Calculated properties

crystal; case; theory; remark; standard Gibbs free energy change at 25 °C [kJ/mol]
aqueous conversion of [Mg(C4H3O6)(H2O)4]⁻ (octahedral, singlet, ligand bound by 1 alcohol O and 1 alcohol OH, protonated at coordinated alcohol O) to [Mg(C4H3O6)(H2O)3]⁻ (octahedral, singlet, ligand bound by 1 alcohol O, 1 alcohol OH and 1 carboxyl O, protonated at coordinated alcohol O); "balanced by liquid water; ligand, in any protonation state: L-tartrate"; ωB97M-V/SMD//B3LYP-D4 with 12 explicit outer waters and a learned potential's vibrations; "not checked against measurements; unsure by about 10 kJ/mol"; 7.0